First-principles data

ordered GaP₀.₇₅Sb₀.₂₅ in Amm2, #38, +0.5% [100] uniaxial strain | GGA-PBEsol | strain-induced change in total energy: 0.180 meV atom⁻¹ | uniaxial stress (+ tensile, − compressive): 0.566 GPa
ordered Hf₀.₂₅Ti₀.₇₅O₂ in C222, #21 | HSE | theoretical lowest direct bandgap: 3.735 eV